Computed values

Within B3LYP-D4/C-PCM with 12 explicit outer waters, [Y(C₂H₄NO₂)(H₂O)₆]²⁺(aq) (dodecahedral, singlet, ligand bound by 1 amine N and 1 carboxyl O; ligand, in any protonation state: glycinate) is found to have a mean bond length from Y to the ligand's carboxyl O of 2.312 Å, a mean bond length from Y to the ligand's amine N of 2.523 Å, a mean bond length from Y to water of 2.420 Å, a number of hydrogen bonds donated to the outer waters of 12 and a number of hydrogen bonds accepted from the outer waters of 4.